First-principles data

Compound; Theory; Remark; Result
Al3Pt in contact with amorphous alumina; r²SCAN with HSE06 band edges; "a learned potential made the glass; doubtful"; p-type Schottky barrier height 4.685 eV
Os on amorphous Al2O3; r²SCAN with HSE06 band edges; "a learned potential made the glass; doubtful"; p-type Schottky barrier height 3.874 eV
4H-SiC covered by amorphous Lu0.7Al0.3O1.5; r²SCAN with hybrid band edges; a learned potential made the glass; hole injection barrier 2.429 eV
amorphous Zr0.7Si0.3O1.71N0.19 on GaN; r²SCAN with hybrid band edges; a learned potential made the glass; hole injection barrier 0.631 eV
largely disordered Zn3Nb in contact with amorphous alumina; r²SCAN with HSE06 band edges; "a learned potential made the glass; doubtful"; p-type Schottky barrier height 4.608 eV
Sn3V in contact with amorphous zirconia; r²SCAN with HSE06 band edges; "a learned potential made the glass; doubtful"; p-type Schottky barrier height 3.667 eV
largely disordered TiTl in contact with amorphous hafnium oxide, with 4.5 interfacial O atoms per nm²; r²SCAN with HSE06 band edges; "a learned potential made the glass; doubtful"; p-type Schottky barrier height 4.154 eV
HfTa in contact with amorphous hafnium oxide; r²SCAN with HSE06 band edges; "a learned potential made the glass; doubtful"; p-type Schottky barrier height 4.274 eV
CaIr on amorphous Al2O3; r²SCAN with HSE06 band edges; "a learned potential made the glass; doubtful"; p-type Schottky barrier height 5.026 eV
TiZr on amorphous HfSiO4; r²SCAN with HSE06 band edges; "a learned potential made the glass; doubtful"; p-type Schottky barrier height 4.817 eV
amorphous Y0.7Ti0.3O1.65 on 4H-SiC; r²SCAN with hybrid band edges; a learned potential made the glass; hole injection barrier 2.52 eV
bismuth oxybromide monolayer/lead(110) interface; r²SCAN+rVV10 with HSE06 band edges; this method failed a lab check: a barrier's change between two contacts, against spectra; p-type Schottky barrier height 3.542 eV